DFT results

| formula | space group | system | functional | remark | result |
|---|---|---|---|---|---|
| solid Ga(C9H15N2)2(Me) (C9H15N2 has SMILES CC(C)(C)NCc1ccc[n-]1) | - | molecular crystal, space group P21/c, 8 formula units per primitive cell, hypothetical packing copied from the Al analogue | rev-vdW-DF2 | - | average Ga-N bond distance 1.972 Å; average Ga-C bond distance 1.955 Å; smallest intermolecular C–H separation 2.50 Å; closest intermolecular H···H contact 2.20 Å; smallest intermolecular N–H separation 2.72 Å; smallest intermolecular Ga–C separation 4.35 Å |
| amorphous In-Ga-Zn-O (In:Ga:Zn = 2:3:1) | - | O atom (bonded to 2 In, 1 Ga and 1 Zn at 1.88 to 2.31 Å), defect-free, melt-quenched sample 8 | r2SCAN with semicore states | such values missed their lab check; a learned potential made the glass | ¹⁷O QCC (C_Q) 5.56 MHz |
| 3C-SiC | F-43m | Cu on Si's site, 3C polytype, charge -1, spin 1, about C3v symmetry, nucleus: Si with 4 C at 1.84 to 1.90 Å, 3.13 Å from the atom with the most spin, mean of 3 alike | HSE06 | the isotropic part lacks core polarization | isotropic HFCC of ²⁹Si 9.54 MHz; ²⁹Si dipolar hyperfine coupling T (A∥ = a_iso + 2T) 0.22 MHz |
| (100) surface of Si0.5Ge0.5 in the 2×1 reconstruction with one Cl at each end of every dimer | - | etch step (*Si)SiCl3 → *SiCl + SiCl2(g) (SiCl2 leaving; once the site has reacted with 2 HCl), Si with initial-state bonds to Cl at 2.04, 2.04 and 2.04 Å and to Si at 2.38 Å, 2.04 Å and 2.38 Å bonds cleaving, in a 1.22 nm² cell | r2SCAN+rVV10 | includes the strain of a crowded layer; one random arrangement of the alloy | outward dipole moment of the cell at the TS relative to the unreacted surface -0.02 e Å; Hirshfeld charge of the reacting Cl in the TS -0.05 e |